Relaxed structures from a DFT study of Mo on Si's site at the C core of the basal 90° Shockley partial in SiC (P63mc)

They can include metastable forms and reference structures, such as a clean host or a free molecule. Learned potentials proposed many of the starting structures, and made any amorphous part.

The defect in the dipole's cell (C448MoSi447, charge -2), relaxed in r2SCAN:
896
Lattice="19.5527 -20.1928 -1.5565 17.7566 20.1928 1.5522 0 0 12.3107" pbc="T T T"
Si 8.911 -2.464 -0.094
C 17.573 -17.965 -0.021
Si 19.367 -17.342 -0.017
C 19.451 -15.448 -0.016
Si 15.938 -14.796 -0.016
Si 21.242 -14.822 -0.017
C 15.97 -12.907 -0.014
C 21.282 -12.917 -0.016
Si 14.206 -12.277 -0.013
Si 19.512 -12.287 -0.015
Si 24.851 -12.305 -0.019
C 14.207 -10.407 -0.013
C 19.521 -10.395 -0.014
C 24.864 -10.391 -0.015
Si 12.431 -9.794 -0.014
Si 17.743 -9.765 -0.012
Si 23.084 -9.752 -0.014
Si 28.433 -9.76 -0.015
C 12.418 -7.927 -0.018
C 17.724 -7.874 -0.011
C 23.077 -7.841 -0.011
C 28.443 -7.829 -0.01
Si 8.886 -7.343 -0.023
Si 14.174 -7.282 -0.012
Si 19.491 -7.239 -0.011
Si 24.859 -7.196 -0.01
Si 30.236 -7.206 -0.019
C 8.889 -5.494 -0.04
C 14.138 -5.412 -0.011
C 19.442 -5.351 -0.009
C 24.832 -5.284 -0.005
C 30.261 -5.288 -0.023
Si 10.651 -4.864 -0.02
Si 5.414 -4.794 -0.014
Si 15.876 -4.745 -0.01
Si 21.204 -4.705 -0.011
Si 32.082 -4.69 -0.015
Si 26.62 -4.617 0.029
C 10.646 -3.028 -0.02
C 5.491 -2.914 -0.012
C 15.783 -2.859 -0.006
C 21.093 -2.81 -0.014
C 32.162 -2.784 -0.021
Si 3.783 -2.225 -0.006
Si 13.985 -2.244 -0.009
Si 19.27 -2.197 -0.008
Si 24.644 -2.115 0.009
Si 30.375 -2.109 -0.033
C 13.79 -0.367 0.01
C 3.941 -0.334 -0.002
C 19.068 -0.312 -0.005
C 36 -0.303 -0.014
Si 5.782 0.265 0.037
C 26.566 -2.683 0.089
Si 27.17 0.537 0.368
Mo 8.954 0.168 1.384
Si 25.081 0.535 1.4
C 20.222 -17.977 1.525
Si 22.035 -17.361 1.527
C 22.114 -15.461 1.525
C 16.803 -15.433 1.522
Si 18.583 -14.807 1.521
Si 23.918 -14.845 1.523
C 13.326 -12.886 1.526
C 18.622 -12.911 1.523
C 23.951 -12.93 1.523
Si 16.856 -12.281 1.523
Si 22.178 -12.292 1.523
C 11.55 -10.416 1.527
C 16.861 -10.399 1.525
C 22.19 -10.39 1.525
C 27.539 -10.402 1.524
Si 9.773 -9.809 1.526
Si 15.085 -9.777 1.526
Si 20.409 -9.76 1.526
Si 25.76 -9.751 1.525
C 9.768 -7.95 1.518
C 15.066 -7.897 1.526
C 20.393 -7.86 1.528
C 25.763 -7.827 1.528
Si 11.535 -7.331 1.522
Si 16.825 -7.255 1.528
Si 22.168 -7.223 1.528
Si 27.55 -7.187 1.533
C 6.253 -5.46 1.522
C 11.521 -5.482 1.52
C 16.777 -5.373 1.53
C 22.122 -5.329 1.529
C 27.558 -5.266 1.544
Si 8.023 -4.881 1.5
Si 13.249 -4.787 1.526
Si 18.528 -4.724 1.529
Si 23.894 -4.674 1.531
Si 29.386 -4.656 1.53
C 8.065 -3.039 1.472
C 2.89 -2.862 1.537
C 13.182 -2.91 1.533
C 18.419 -2.833 1.53
C 23.78 -2.78 1.533
C 29.455 -2.759 1.529
Si 11.404 -2.301 1.523
Si 6.393 -2.249 1.516
Si 16.609 -2.215 1.535
Si 21.942 -2.174 1.53
Si 33.117 -2.174 1.522
C 11.187 -0.453 1.547
C 6.546 -0.395 1.532
C 1.326 -0.313 1.543
C 21.7 -0.292 1.527
C 33.355 -0.281 1.495
Si 3.141 0.302 1.548
Si 19.898 0.328 1.536
Si 35.157 0.336 1.517
Si 29.924 0.393 1.52
C 3.337 2.199 1.541
C 8.846 2.25 1.501
C 14.373 2.172 1.547
C 19.727 2.221 1.538
C 24.911 2.386 1.548
Si 10.698 2.721 1.528
Si 5.167 2.805 1.535
Si 16.141 2.813 1.541
Si 21.467 2.865 1.537
Si 31.856 2.893 1.539
C 5.239 4.712 1.535
C 10.676 4.659 1.536
C 16.064 4.709 1.54
C 21.396 4.75 1.543
C 31.919 4.778 1.539
Si 7.05 5.318 1.521
Si 12.456 5.305 1.538
Si 17.832 5.352 1.54
Si 23.145 5.404 1.549
Si 28.425 5.456 1.546
C 7.074 7.242 1.532
C 12.442 7.226 1.54
C 17.797 7.25 1.542
C 23.118 7.282 1.547
C 28.425 7.319 1.542
Si 10.652 7.851 1.538
Si 16.009 7.866 1.541
Si 21.34 7.888 1.544
Si 26.65 7.915 1.548
C 10.658 9.775 1.541
C 16.007 9.764 1.542
C 21.329 9.765 1.542
C 26.644 9.772 1.541
Si 14.229 10.4 1.542
Si 19.558 10.398 1.542
Si 24.869 10.386 1.542
C 14.252 12.309 1.544
C 19.573 12.289 1.542
C 24.868 12.251 1.539
Si 16.042 12.93 1.544
Si 21.35 12.906 1.541
C 16.096 14.824 1.545
C 21.391 14.786 1.542
Si 17.895 15.453 1.545
C 18.002 17.348 1.548
Si 16.256 17.995 1.545
Si 27.662 -2.093 1.604
C 16.398 -0.332 1.552
Si 14.55 0.272 1.565
C 30.081 2.287 1.554
Si 26.661 2.99 1.599
C 26.664 4.845 1.572
C 28.155 -0.24 1.734
C 8.893 -5.5 3.048
Si 8.908 -2.488 3.028
Si 24.686 -2.119 3.041
C 8.866 -0.702 3.004
C 24.416 -0.237 2.997
C 30.817 -0.25 3.01
Si 22.559 0.361 3.044
Si 32.56 0.36 3.046
Si 7.897 2.777 3.029
C 17.567 -17.963 3.058
Si 19.361 -17.339 3.06
C 19.447 -15.445 3.061
Si 15.948 -14.782 3.062
Si 21.238 -14.819 3.06
C 15.976 -12.899 3.064
C 21.279 -12.916 3.061
Si 14.208 -12.279 3.066
Si 19.51 -12.286 3.062
Si 24.852 -12.303 3.061
C 14.208 -10.409 3.066
C 19.52 -10.394 3.065
C 24.865 -10.39 3.064
Si 12.433 -9.798 3.065
Si 17.742 -9.766 3.065
Si 23.084 -9.752 3.064
Si 28.433 -9.758 3.065
C 12.422 -7.935 3.062
C 17.722 -7.875 3.067
C 23.077 -7.841 3.066
C 28.443 -7.827 3.073
Si 8.889 -7.349 3.057
Si 14.175 -7.285 3.064
Si 19.489 -7.24 3.066
Si 24.86 -7.197 3.067
Si 30.236 -7.206 3.074
C 14.139 -5.413 3.066
C 19.439 -5.352 3.068
C 24.834 -5.287 3.067
C 30.263 -5.288 3.081
Si 10.654 -4.876 3.059
Si 5.424 -4.789 3.063
Si 15.876 -4.745 3.069
Si 21.201 -4.707 3.067
Si 32.089 -4.697 3.071
Si 26.624 -4.62 3.073
C 10.655 -3.028 3.074
C 5.514 -2.905 3.067
C 15.777 -2.856 3.074
C 21.086 -2.815 3.067
C 32.181 -2.802 3.073
C 26.575 -2.688 3.075
Si 3.8 -2.226 3.075
Si 13.977 -2.249 3.079
Si 19.266 -2.198 3.069
Si 30.413 -2.112 3.066
C 13.705 -0.373 3.134
C 3.977 -0.334 3.095
C 19.055 -0.315 3.067
C 35.991 -0.301 3.068
Si 11.777 0.194 3.138
Si 0.497 0.323 3.084
Si 5.814 0.263 3.057
Si 17.248 0.308 3.075
C 11.639 2.108 3.09
C 6.048 2.168 3.071
C 17.071 2.203 3.076
C 22.356 2.247 3.077
C 32.706 2.254 3.071
C 27.525 2.376 3.145
Si 13.432 2.765 3.083
Si 18.821 2.842 3.074
Si 24.07 2.93 3.098
Si 34.482 2.87 3.069
Si 29.275 2.997 3.089
C 7.936 4.69 3.066
C 13.369 4.675 3.079
C 18.74 4.73 3.078
C 24.03 4.8 3.099
C 29.299 4.848 3.08
Si 9.753 5.282 3.071
Si 15.148 5.327 3.079
Si 20.498 5.373 3.08
Si 25.782 5.444 3.105
Si 31.069 5.435 3.078
C 9.757 7.217 3.078
C 15.12 7.236 3.08
C 20.463 7.262 3.081
C 25.769 7.309 3.091
Si 7.976 7.866 3.075
Si 13.33 7.856 3.08
Si 18.681 7.878 3.08
Si 23.993 7.904 3.085
Si 29.31 7.917 3.081
C 13.332 9.767 3.082
C 18.673 9.766 3.081
C 23.983 9.769 3.081
Si 11.553 10.418 3.08
Si 16.899 10.399 3.081
Si 22.211 10.393 3.081
C 11.569 12.345 3.083
C 16.92 12.298 3.082
C 22.217 12.271 3.08
Si 18.703 12.923 3.082
Si 23.991 12.872 3.077
Si 13.368 12.95 3.082
C 18.756 14.811 3.083
C 13.412 14.851 3.082
Si 20.545 15.439 3.082
Si 15.224 15.467 3.083
C 15.326 17.366 3.083
Si 18.913 17.984 3.089
Si 27.875 0.564 3.439
Si 8.419 0.218 4.484
Si 29.967 0.539 4.467
C 20.219 -17.974 4.597
Si 22.029 -17.355 4.6
C 22.11 -15.456 4.598
C 16.8 -15.434 4.6
Si 18.58 -14.808 4.6
Si 23.914 -14.842 4.597
C 13.323 -12.893 4.605
C 18.621 -12.911 4.602
C 23.948 -12.928 4.598
Si 16.856 -12.281 4.603
Si 22.176 -12.291 4.6
C 11.552 -10.418 4.605
C 16.86 -10.399 4.605
C 22.19 -10.389 4.602
C 27.539 -10.402 4.603
Si 9.775 -9.815 4.604
Si 15.085 -9.776 4.605
Si 20.409 -9.758 4.603
Si 25.761 -9.749 4.603
C 9.771 -7.959 4.595
C 15.066 -7.895 4.606
C 20.395 -7.858 4.605
C 25.762 -7.825 4.606
Si 11.537 -7.338 4.601
Si 16.825 -7.255 4.606
Si 22.171 -7.221 4.605
Si 27.546 -7.177 4.612
C 6.259 -5.464 4.6
C 11.525 -5.488 4.602
C 16.778 -5.373 4.608
C 22.129 -5.324 4.605
C 27.536 -5.242 4.623
Si 8.032 -4.893 4.595
Si 13.257 -4.802 4.609
Si 18.529 -4.725 4.607
Si 23.906 -4.667 4.604
Si 29.34 -4.605 4.606
C 8.075 -3.052 4.578
C 2.894 -2.859 4.613
C 13.2 -2.925 4.622
C 18.42 -2.834 4.608
C 23.815 -2.765 4.595
C 29.337 -2.63 4.601
Si 11.427 -2.384 4.643
Si 6.41 -2.285 4.603
Si 16.616 -2.216 4.611
Si 21.955 -2.172 4.598
Si 33.127 -2.175 4.603
C 6.621 -0.383 4.646
C 1.354 -0.313 4.629
C 16.421 -0.331 4.615
C 21.704 -0.292 4.573
C 33.354 -0.282 4.601
Si 3.186 0.302 4.643
Si 14.598 0.279 4.623
Si 19.901 0.328 4.593
Si 35.153 0.338 4.609
Si 25.121 0.387 4.597
C 8.787 2.101 4.552
C 3.356 2.197 4.628
C 14.397 2.177 4.615
C 19.724 2.221 4.61
C 24.958 2.284 4.63
C 30.138 2.389 4.617
Si 10.68 2.68 4.608
Si 5.193 2.789 4.625
Si 16.156 2.82 4.614
Si 21.462 2.866 4.613
Si 31.889 2.936 4.612
C 10.652 4.624 4.616
C 5.247 4.701 4.622
C 16.071 4.713 4.616
C 21.394 4.751 4.618
C 26.662 4.831 4.647
C 31.938 4.807 4.615
Si 7.055 5.317 4.612
Si 12.448 5.291 4.616
Si 17.837 5.355 4.617
Si 23.139 5.417 4.625
Si 28.425 5.446 4.629
C 7.074 7.242 4.617
C 12.435 7.217 4.618
C 17.799 7.252 4.619
C 23.114 7.29 4.624
C 28.426 7.312 4.623
Si 10.651 7.855 4.616
Si 16.011 7.868 4.618
Si 21.339 7.891 4.621
Si 26.651 7.913 4.627
C 10.658 9.777 4.619
C 16.007 9.766 4.619
C 21.328 9.767 4.619
C 26.644 9.769 4.619
Si 14.23 10.403 4.619
Si 19.559 10.4 4.619
Si 24.869 10.384 4.619
C 14.252 12.312 4.621
C 19.575 12.291 4.62
C 24.868 12.25 4.615
Si 16.042 12.931 4.62
Si 21.352 12.909 4.619
C 16.096 14.826 4.621
C 21.397 14.791 4.62
Si 17.895 15.454 4.622
C 18.002 17.351 4.626
Si 16.253 17.996 4.624
Si 27.382 -2.064 4.67
Si 26.668 2.972 4.673
C 26.896 -0.233 4.796
C 11.029 -0.557 4.863
C 9.496 -0.561 5.704
Si 8.989 -2.397 6.043
C 17.569 -17.964 6.132
Si 19.361 -17.339 6.134
C 19.447 -15.445 6.137
Si 15.938 -14.796 6.14
Si 21.237 -14.818 6.137
C 15.97 -12.907 6.141
C 21.279 -12.915 6.138
Si 14.207 -12.278 6.142
Si 19.51 -12.285 6.14
Si 24.851 -12.305 6.136
C 14.208 -10.408 6.143
C 19.52 -10.394 6.142
C 24.865 -10.392 6.14
Si 12.432 -9.797 6.146
Si 17.742 -9.764 6.143
Si 23.084 -9.752 6.141
Si 28.434 -9.758 6.141
C 12.42 -7.931 6.146
C 17.724 -7.874 6.144
C 23.077 -7.841 6.144
C 28.443 -7.827 6.146
Si 8.89 -7.365 6.134
Si 14.175 -7.285 6.147
Si 19.491 -7.239 6.144
Si 24.859 -7.196 6.145
Si 30.236 -7.205 6.137
C 8.901 -5.526 6.121
C 19.442 -5.351 6.144
C 24.832 -5.284 6.15
C 30.261 -5.287 6.132
Si 5.418 -4.803 6.136
Si 15.881 -4.748 6.149
Si 21.205 -4.705 6.143
Si 32.082 -4.69 6.14
C 5.502 -2.916 6.134
C 21.095 -2.811 6.14
C 32.161 -2.784 6.133
Si 19.274 -2.197 6.143
Si 30.374 -2.108 6.122
C 19.077 -0.312 6.141
C 24.237 -0.261 6.1
C 36.001 -0.303 6.139
C 30.637 -0.217 6.074
Si 17.264 0.311 6.149
Si 22.493 0.351 6.125
Si 32.49 0.371 6.117
C 11.694 2.119 6.144
C 22.347 2.246 6.148
C 32.693 2.256 6.149
Si 7.957 2.728 6.133
Si 13.467 2.788 6.149
Si 34.476 2.868 6.15
C 7.954 4.655 6.146
C 14.141 -5.412 6.151
Si 10.656 -4.899 6.151
Si 26.62 -4.617 6.184
C 10.67 -3.074 6.169
C 15.79 -2.86 6.154
C 26.566 -2.683 6.244
Si 14.002 -2.253 6.16
Si 3.8 -2.232 6.156
Si 24.645 -2.115 6.164
C 13.814 -0.367 6.171
C 4.055 -0.34 6.205
Si 5.943 0.246 6.248
Si 12.009 0.216 6.222
Si 0.492 0.325 6.151
C 6.094 2.148 6.182
C 17.075 2.205 6.153
C 27.514 2.353 6.224
Si 18.826 2.841 6.153
Si 24.064 2.934 6.152
Si 29.267 2.946 6.172
C 13.382 4.689 6.154
C 18.743 4.73 6.156
C 24.027 4.802 6.157
C 29.292 4.817 6.166
Si 9.759 5.283 6.152
Si 15.158 5.336 6.155
Si 20.5 5.373 6.158
Si 25.781 5.442 6.179
Si 31.062 5.423 6.156
C 9.757 7.217 6.154
C 15.124 7.241 6.157
C 20.464 7.262 6.159
C 25.769 7.307 6.167
Si 7.977 7.869 6.154
Si 13.332 7.857 6.155
Si 18.682 7.879 6.158
Si 23.993 7.903 6.163
Si 29.311 7.917 6.159
C 13.334 9.766 6.157
C 18.673 9.767 6.158
C 23.983 9.767 6.159
Si 11.556 10.414 6.159
Si 16.899 10.4 6.158
Si 22.212 10.392 6.158
C 11.575 12.334 6.162
C 16.92 12.299 6.159
C 22.218 12.27 6.157
Si 13.37 12.948 6.162
Si 18.703 12.923 6.159
Si 23.992 12.868 6.154
C 13.418 14.848 6.164
C 18.757 14.812 6.16
Si 20.547 15.44 6.159
Si 15.226 15.466 6.161
C 15.331 17.364 6.162
Si 18.918 17.985 6.166
Si 27.169 0.537 6.523
Si 9.466 0.192 7.469
Si 8.037 -4.885 7.636
C 8.076 -3.043 7.566
C 33.351 -0.281 7.647
Si 25.08 0.535 7.556
C 8.978 2.094 7.615
C 20.215 -17.976 7.673
Si 22.025 -17.356 7.674
C 22.109 -15.457 7.674
C 16.803 -15.433 7.677
Si 18.582 -14.807 7.677
Si 23.912 -14.841 7.671
C 13.326 -12.887 7.682
C 18.621 -12.911 7.679
C 23.948 -12.928 7.674
Si 16.856 -12.281 7.679
Si 22.176 -12.291 7.677
C 11.551 -10.419 7.685
C 16.861 -10.4 7.681
C 22.19 -10.389 7.68
C 27.54 -10.403 7.678
Si 9.775 -9.813 7.685
Si 15.086 -9.777 7.683
Si 20.408 -9.759 7.681
Si 25.761 -9.751 7.68
C 9.771 -7.956 7.679
C 15.068 -7.898 7.684
C 20.393 -7.86 7.683
C 25.763 -7.828 7.683
Si 11.536 -7.33 7.69
Si 16.827 -7.256 7.684
Si 22.168 -7.224 7.683
Si 27.55 -7.186 7.689
C 6.258 -5.459 7.675
C 11.521 -5.476 7.697
C 16.782 -5.374 7.686
C 22.123 -5.329 7.684
C 27.558 -5.266 7.7
Si 13.251 -4.787 7.691
Si 18.533 -4.726 7.685
Si 23.894 -4.675 7.686
Si 29.386 -4.656 7.685
C 2.884 -2.869 7.684
C 13.189 -2.902 7.7
C 18.429 -2.835 7.684
C 23.781 -2.781 7.688
C 29.455 -2.759 7.685
Si 6.384 -2.354 7.688
Si 11.417 -2.31 7.699
Si 16.627 -2.216 7.691
Si 21.943 -2.174 7.684
Si 33.115 -2.174 7.676
C 1.329 -0.314 7.686
C 16.441 -0.33 7.69
C 21.701 -0.292 7.681
Si 3.142 0.306 7.695
Si 14.629 0.286 7.71
Si 19.9 0.328 7.689
Si 35.151 0.337 7.667
Si 29.924 0.393 7.675
C 3.34 2.201 7.692
C 14.399 2.183 7.694
C 19.727 2.221 7.693
C 30.08 2.286 7.71
C 24.91 2.386 7.704
Si 5.176 2.801 7.692
Si 10.768 2.754 7.685
Si 16.158 2.823 7.694
Si 21.468 2.865 7.692
Si 31.855 2.893 7.694
C 5.241 4.707 7.689
C 10.689 4.664 7.689
C 16.072 4.716 7.695
C 21.396 4.75 7.698
C 26.664 4.845 7.727
C 31.919 4.777 7.695
Si 7.055 5.307 7.679
Si 12.47 5.313 7.696
Si 17.838 5.356 7.695
Si 23.145 5.404 7.705
Si 28.425 5.456 7.701
C 7.074 7.235 7.689
C 12.444 7.229 7.695
C 17.8 7.253 7.696
C 23.118 7.281 7.702
C 28.426 7.318 7.698
Si 10.653 7.852 7.695
Si 16.012 7.869 7.696
Si 21.341 7.888 7.699
Si 26.65 7.913 7.705
C 10.658 9.775 7.697
C 16.008 9.766 7.697
C 21.329 9.765 7.697
C 26.644 9.77 7.698
Si 14.229 10.401 7.698
Si 19.559 10.398 7.697
Si 24.868 10.382 7.697
C 24.868 12.246 7.693
C 14.252 12.309 7.7
C 19.574 12.289 7.697
Si 16.042 12.93 7.699
Si 21.351 12.904 7.696
C 16.096 14.824 7.7
C 21.394 14.785 7.696
Si 17.894 15.452 7.699
C 18.001 17.347 7.7
Si 16.255 17.995 7.699
Si 27.662 -2.093 7.76
C 11.234 -0.422 7.761
Si 26.661 2.99 7.755
C 6.76 -0.52 7.896
C 28.154 -0.24 7.89
C 8.3 -0.543 8.691
Si 8.82 -2.367 9.11
C 17.567 -17.965 9.213
Si 19.361 -17.341 9.214
C 19.447 -15.447 9.216
Si 15.948 -14.783 9.218
Si 21.238 -14.82 9.215
C 15.976 -12.899 9.22
C 21.28 -12.916 9.216
Si 14.208 -12.279 9.222
Si 19.51 -12.286 9.218
Si 24.852 -12.306 9.212
C 14.208 -10.409 9.222
C 19.52 -10.395 9.22
C 24.866 -10.392 9.218
Si 12.434 -9.797 9.223
Si 17.742 -9.766 9.221
Si 23.084 -9.753 9.219
Si 28.434 -9.759 9.22
C 12.424 -7.933 9.222
C 17.724 -7.876 9.222
C 23.078 -7.842 9.221
C 28.443 -7.828 9.228
Si 8.888 -7.344 9.211
Si 14.177 -7.283 9.222
Si 19.491 -7.24 9.222
Si 24.86 -7.198 9.222
Si 30.236 -7.206 9.229
C 8.885 -5.493 9.193
C 14.143 -5.412 9.223
C 19.441 -5.353 9.224
C 24.834 -5.287 9.222
C 30.263 -5.288 9.237
Si 5.41 -4.813 9.222
Si 10.626 -4.829 9.216
Si 15.881 -4.745 9.225
Si 21.203 -4.707 9.223
Si 32.089 -4.698 9.226
Si 26.623 -4.62 9.229
C 10.581 -2.952 9.213
C 5.486 -2.94 9.223
C 15.794 -2.858 9.228
C 21.089 -2.816 9.223
C 32.181 -2.803 9.229
C 26.574 -2.687 9.231
Si 3.78 -2.242 9.222
Si 14.003 -2.24 9.24
Si 19.271 -2.199 9.226
Si 24.685 -2.119 9.197
Si 30.413 -2.113 9.221
C 13.82 -0.358 9.239
C 3.944 -0.345 9.229
C 19.062 -0.315 9.223
C 35.981 -0.302 9.214
C 24.415 -0.237 9.153
C 30.816 -0.25 9.165
Si 0.481 0.323 9.224
Si 17.26 0.309 9.234
Si 22.556 0.36 9.201
Si 32.56 0.36 9.201
C 6.053 2.141 9.211
C 11.691 2.128 9.235
C 17.073 2.205 9.234
C 22.355 2.247 9.233
C 32.706 2.254 9.226
Si 7.942 2.7 9.161
Si 13.461 2.784 9.241
Si 18.823 2.842 9.231
Si 34.481 2.87 9.224
Si 29.275 2.997 9.245
C 7.95 4.638 9.197
C 13.384 4.688 9.234
C 18.742 4.731 9.234
C 29.299 4.848 9.236
Si 9.758 5.271 9.228
Si 15.157 5.335 9.236
Si 20.499 5.374 9.236
Si 31.069 5.434 9.234
C 9.755 7.21 9.232
C 15.124 7.242 9.236
C 20.463 7.263 9.237
C 25.769 7.308 9.247
Si 7.977 7.866 9.228
Si 13.331 7.857 9.237
Si 18.682 7.879 9.236
Si 23.993 7.904 9.242
Si 29.311 7.915 9.238
C 13.332 9.767 9.238
C 18.673 9.766 9.236
C 23.983 9.767 9.237
Si 11.553 10.418 9.237
Si 16.899 10.399 9.236
Si 22.212 10.392 9.236
C 11.569 12.345 9.239
C 16.919 12.298 9.237
C 22.218 12.27 9.235
Si 18.701 12.92 9.237
Si 23.993 12.87 9.232
Si 13.368 12.95 9.237
C 18.754 14.808 9.237
C 13.411 14.851 9.237
Si 20.542 15.432 9.235
Si 15.223 15.467 9.237
C 15.324 17.365 9.235
Si 18.91 17.982 9.237
Si 5.748 0.245 9.263
Si 11.964 0.219 9.308
C 27.525 2.375 9.301
Si 24.069 2.929 9.254
C 24.03 4.8 9.255
Si 25.781 5.444 9.261
Si 27.875 0.563 9.595
Si 8.323 0.174 10.528
Si 29.968 0.539 10.624
Si 23.916 -14.843 10.748
C 11.514 -5.462 10.745
Si 8.015 -4.875 10.723
C 8.036 -3.03 10.68
C 21.701 -0.292 10.732
C 8.779 2.058 10.712
Si 7.055 5.304 10.746
C 20.22 -17.977 10.752
Si 22.03 -17.359 10.753
C 22.113 -15.459 10.752
C 16.802 -15.435 10.756
Si 18.582 -14.81 10.757
C 13.322 -12.893 10.76
C 18.622 -12.913 10.758
C 23.95 -12.929 10.751
Si 16.857 -12.281 10.759
Si 22.177 -12.292 10.755
C 11.55 -10.416 10.76
C 16.861 -10.399 10.76
C 22.19 -10.39 10.758
C 27.538 -10.405 10.755
Si 9.774 -9.808 10.76
Si 15.086 -9.775 10.76
Si 20.409 -9.759 10.759
Si 25.761 -9.751 10.758
C 9.769 -7.948 10.751
C 15.068 -7.896 10.761
C 20.395 -7.859 10.761
C 25.762 -7.826 10.762
Si 11.532 -7.319 10.752
Si 16.826 -7.255 10.761
Si 22.171 -7.221 10.761
Si 27.545 -7.178 10.767
C 6.25 -5.467 10.757
C 16.78 -5.374 10.763
C 22.129 -5.324 10.762
C 27.536 -5.242 10.779
Si 13.252 -4.785 10.759
Si 18.53 -4.725 10.763
Si 23.906 -4.668 10.76
Si 29.34 -4.605 10.762
C 2.882 -2.866 10.763
C 13.186 -2.92 10.759
C 18.424 -2.835 10.765
C 23.815 -2.765 10.751
C 29.337 -2.631 10.757
Si 6.361 -2.285 10.762
Si 11.408 -2.285 10.759
Si 16.62 -2.216 10.77
Si 21.954 -2.172 10.755
Si 33.127 -2.175 10.759
Si 27.382 -2.064 10.826
C 11.247 -0.485 10.783
C 6.507 -0.391 10.792
C 1.315 -0.315 10.763
C 16.433 -0.331 10.775
C 33.354 -0.283 10.756
Si 3.124 0.303 10.775
Si 14.611 0.278 10.788
Si 19.896 0.327 10.754
Si 35.153 0.336 10.763
Si 25.12 0.387 10.752
C 3.338 2.198 10.764
C 14.396 2.179 10.779
C 19.722 2.22 10.769
C 24.958 2.284 10.785
C 30.139 2.389 10.773
Si 10.681 2.645 10.762
Si 5.176 2.798 10.762
Si 16.154 2.819 10.775
Si 21.46 2.865 10.77
Si 31.889 2.935 10.768
Si 26.667 2.972 10.828
C 10.649 4.609 10.766
C 5.241 4.706 10.759
C 16.072 4.714 10.774
C 21.393 4.751 10.775
C 26.662 4.831 10.803
C 31.939 4.806 10.771
Si 12.445 5.284 10.772
Si 17.837 5.355 10.774
Si 23.139 5.416 10.781
Si 28.425 5.445 10.785
C 7.074 7.234 10.76
C 12.433 7.214 10.773
C 17.8 7.252 10.774
C 23.114 7.29 10.78
C 28.425 7.311 10.778
Si 10.65 7.85 10.772
Si 16.012 7.868 10.775
Si 21.338 7.891 10.776
Si 26.651 7.913 10.783
C 10.657 9.774 10.774
C 16.007 9.766 10.775
C 21.327 9.766 10.775
C 26.644 9.77 10.776
Si 14.229 10.403 10.775
Si 19.557 10.398 10.775
Si 24.869 10.385 10.775
C 14.251 12.312 10.776
C 19.571 12.287 10.775
C 24.868 12.251 10.771
Si 16.041 12.93 10.776
Si 21.348 12.901 10.774
C 16.095 14.825 10.776
C 21.387 14.778 10.773
Si 17.893 15.452 10.776
C 17.997 17.349 10.775
Si 16.249 17.995 10.775
C 26.895 -0.233 10.952
C 8.944 -0.675 12
C 30.639 -0.217 12.23
C 24.237 -0.261 12.256
Si 11.911 0.202 12.317
Si 0.49 0.322 12.309
Si 17.246 0.308 12.319
Si 22.492 0.351 12.281
Si 32.493 0.37 12.274
C 11.659 2.118 12.308
C 6.034 2.168 12.306
C 17.069 2.202 12.316
C 22.347 2.246 12.304
C 32.695 2.255 12.305
Si 7.89 2.741 12.273
Si 13.437 2.775 12.311
Si 18.821 2.839 12.312
Si 24.064 2.934 12.307
Si 29.267 2.946 12.327
Si 34.478 2.867 12.307
C 7.938 4.67 12.282
C 13.375 4.682 12.311
C 18.74 4.729 12.313
C 24.027 4.802 12.313
C 29.292 4.817 12.322
Si 9.753 5.272 12.303
Si 15.15 5.33 12.31
Si 20.498 5.372 12.314
Si 25.781 5.442 12.335
Si 31.062 5.423 12.312
C 9.756 7.212 12.308
C 15.122 7.238 12.312
C 20.463 7.262 12.315
C 25.768 7.307 12.323
Si 7.977 7.863 12.304
Si 13.33 7.854 12.311
Si 18.681 7.877 12.314
Si 23.993 7.904 12.319
Si 29.31 7.918 12.314
C 13.333 9.764 12.312
C 18.672 9.765 12.314
C 23.983 9.769 12.315
Si 11.555 10.413 12.313
Si 16.898 10.399 12.314
Si 22.211 10.392 12.314
C 11.575 12.333 12.317
C 16.919 12.298 12.315
C 22.216 12.268 12.313
Si 13.37 12.947 12.317
Si 18.701 12.921 12.314
Si 23.99 12.868 12.312
C 13.418 14.848 12.319
C 18.752 14.809 12.315
Si 20.541 15.434 12.314
Si 15.226 15.466 12.317
C 15.332 17.364 12.318
Si 18.907 17.982 12.316
C 27.514 2.353 12.379
